{"compound": "Ca3NbO4", "space_group": "P2/c, #13", "method": "SevenNet-l3i5 (machine-learned potential)", "remark": "without LO-TO splitting", "highest phonon wavenumber at q = 0 (without LO–TO splitting) [1/cm]": 544}
{"compound": "Li3BiSe4", "space_group": "Cmmm, #65", "method": "DFT (PBEsol)", "remark": "without LO-TO splitting", "highest phonon wavenumber at q = 0 (without LO–TO splitting) [1/cm]": 308}
{"compound": "MgGeP2", "space_group": "I-42d", "system": "+1.5% shear strain between [100] and [001]", "method": "MACE-MPA-0 (machine-learned potential)", "remark": "without LO-TO splitting", "highest phonon wavenumber at q = 0 (without LO–TO splitting) [1/cm]": 340}
{"compound": "PtPdPb", "space_group": "C2/m", "method": "HSE06 hybrid DFT", "remark": "without LO-TO splitting", "highest phonon wavenumber at q = 0 (without LO–TO splitting) [1/cm]": 148}
{"compound": "Cs2Ag2TiSe4", "space_group": "C222, #21", "method": "DFT (PBEsol)", "remark": "without LO-TO splitting", "highest phonon wavenumber at q = 0 (without LO–TO splitting) [1/cm]": 325}
{"compound": "Tl3TeI", "space_group": "C2/m", "method": "rVV10", "remark": "without LO-TO splitting", "highest phonon wavenumber at q = 0 (without LO–TO splitting) [1/cm]": 102}
{"compound": "CaC2-type YC2", "system": "-2% uniaxial deformation along [110]", "method": "DFT (PBEsol)", "remark": "without LO-TO splitting", "highest phonon wavenumber at q = 0 (without LO–TO splitting) [1/cm]": 1643}
{"compound": "MgAg2SnSe4", "space_group": "P-42m, #111", "method": "PET-MAD-S 1.6 (machine-learned potential)", "remark": "without LO-TO splitting", "highest phonon wavenumber at q = 0 (without LO–TO splitting) [1/cm]": 294}
{"compound": "Zr8Pt2AgAu", "space_group": "I4/mmm, #139", "system": "-1.6% (100) biaxial strain", "method": "r2SCAN meta-GGA", "remark": "without LO-TO splitting", "highest phonon wavenumber at q = 0 (without LO–TO splitting) [1/cm]": 238}
{"compound": "Mo3RhAl4", "space_group": "Cmmm", "method": "DFT (PBEsol)", "remark": "without LO-TO splitting", "highest phonon wavenumber at q = 0 (without LO–TO splitting) [1/cm]": 396}
{"compound": "β-Sn", "space_group": "I41/amd", "system": "-2% biaxial strain in the (110) plane", "method": "DFT-LDA", "remark": "without LO-TO splitting", "highest phonon wavenumber at q = 0 (without LO–TO splitting) [1/cm]": 139, "expt.": "unstrained Sn (β-Sn, I41/amd): highest zone-centre phonon = 132.5 cm⁻¹ (Γ5 mode, neutron scattering)"}
{"compound": "K4OI2", "space_group": "I4/mmm, #139", "method": "DFT (PBEsol)", "remark": "without LO-TO splitting", "highest phonon wavenumber at q = 0 (without LO–TO splitting) [1/cm]": 280}